Computed values

| formula | symmetry | case | method | remark | substitution energy [eV] |
|---|---|---|---|---|---|
| FeGa2MnPt4 | P4/mmm, no. 123 | aluminum incorporated on the iron sublattice, 1/4 substitution | GGA-PBEsol | - | -1.66 |
| AlGa2N4Sc | Pm, no. 6 | hafnium incorporated on the scandium sublattice, 1/4 substitution | PET-OMat-S+D3(BJ) (machine-learned potential) | - | 0.26 |
| CZTSe | I-42m, no. 121 | bismuth incorporated on the copper sublattice, 1/10 substitution | MACE-MPA-0 (machine-learned potential) | - | 1.26 |
| copper germanium telluride | Cc, no. 9 | bismuth incorporated on the germanium sublattice, 1/6 substitution | PET-OMat-S (machine-learned potential) | - | 0.34 |
| Sc4Ir3 | R-3m | La substituting for Sc (7-fold site), 1 in 16 | PET-OMAD-S (machine-learned potential) | - | 1.40 |
| PtRh2Zr5 | Fmmm, no. 69 | iron incorporated on the rhodium sublattice, 1/8 substitution | r²SCAN | - | 1.74 |
| γ-molybdenum monocarbide | P-6m2, no. 187 | chromium incorporated on the molybdenum sublattice, 1/18 substitution | GGA-PBEsol | - | 0.65 |
| In9Mg2Sr3 | C2/m, no. 12 | silver incorporated on the indium sublattice (8-fold site), 1/18 substitution | rev-vdW-DF2 | doubtful: it includes the strain energy of another functional's geometry | -0.10 |
| M'-type yttrium tantalate | - | bismuth incorporated on the tantalum sublattice, 1/4 substitution | r2SCAN+D3(BJ)-ATM | - | 8.16 |
| A15 NiV3 | - | cadmium incorporated on the nickel sublattice, 1/8 substitution | HSE | - | 2.49 |
| YSi3 | I4/mmm | Ta substituting for Y (site 1 of 2), 1 in 8 | PET-OMat-S (machine-learned potential) | - | 2.06 |
| stannite copper zinc germanium sulfide | - | lead incorporated on the zinc sublattice, 1/4 substitution | GGA-PBEsol | - | 1.84 |
| HfNbO8Ti2 | Pmm2, no. 25 | fluorine incorporated on the oxygen sublattice (site 8 of 8), 1/16 substitution | GGA-PBEsol | - | 0.09 |
| B2Ta3 | P4/mbm, no. 127 | vanadium incorporated on the tantalum sublattice (12-fold site), 1/18 substitution | r2SCAN+D3(BJ) | - | -0.23 |
| body-centered cubic gold | - | substitutional niobium, 1/32 substitution | PET-MAD-S 1.6 (machine-learned potential) | - | 0.24 |
| rubidium triiodide | Pnma, no. 62 | cesium incorporated on the rubidium sublattice, 1/8 substitution | mBEEF | doubtful: it includes the strain energy of another functional's geometry | -0.20 |
| Ir2NbTiY | I-4m2, no. 119 | nickel incorporated on the iridium sublattice, 1/10 substitution | BEEF-vdW | doubtful: it includes the strain energy of another functional's geometry | 1.27 |
| LaNiO4Sr | I4mm, no. 107 | cobalt incorporated on the nickel sublattice, 1/5 substitution | r²SCAN | - | -0.43 |
| Cr2Rh | Fd-3m | V substituting for Cr, 1 in 16 | MS0 | - | -0.65 |
| As2Cu2K3Na | Pm, no. 6 | magnesium incorporated on the sodium sublattice, 1/4 substitution | PET-OMAD-S (machine-learned potential) | - | 0.44 |
| CuRh2Si | P4/mmm, no. 123 | gallium incorporated on the silicon sublattice, 1/8 substitution | HSE | - | 0.79 |
| TiMo3Se7Te | P1 | Bi substituting for Se (site 3 of 7), 1 in 14 | r2SCAN+rVV10+SOC | doubtful: it includes the strain energy of another functional's geometry | 2.06 |
| D022 NbPd3 | I4/mmm, no. 139 | calcium incorporated on the niobium sublattice, 1/9 substitution | MACE-MPA-0 (machine-learned potential) | - | -0.03 |
| Heusler AlCo2Ti | Fm-3m, no. 225 | molybdenum incorporated on the titanium sublattice, 1/8 substitution | r²SCAN | - | 1.27 |
| Pb5Sn2Se7 | P-1 | In substituting for Sn, 1 in 4 | SCAN+rVV10 | doubtful: it includes the strain energy of another functional's geometry | -0.07 |
| CdHg6Te7 | Cm, no. 8 | selenium incorporated on the tellurium sublattice (site 6 of 7), 1/21 substitution | r2SCAN-L | doubtful: it includes the strain energy of another functional's geometry | -0.06 |
| D022 Pd3Ta | I4/mmm, no. 139 | scandium incorporated on the palladium sublattice (site 1 of 2), 1/27 substitution | TM | doubtful: it includes the strain energy of another functional's geometry | 0.86 |
| Y3GaO | Cmcm | Cd substituting for Ga, 1 in 6 | GGA-PBEsol | - | 0.81 |
| Al3AsGa3Sb5 | Pm, no. 6 | zinc incorporated on the gallium sublattice (site 1 of 3), 1/6 substitution | SOGGA | - | 0.46 |
| W4STe7 | P1 | Ta substituting for W (site 1 of 4), 1 in 8 | DFT-LDA | doubtful: it includes the strain energy of another functional's geometry | -0.79 |
| GaNZr3 | Cmcm, no. 63 | oxygen incorporated on the nitrogen sublattice, 1/6 substitution | r²SCAN | - | -1.65 |
| CNNaS | Pnma, no. 62 | chlorine incorporated on the sulfur sublattice, 1/8 substitution | r2SCAN+D3(BJ) | - | 1.25 |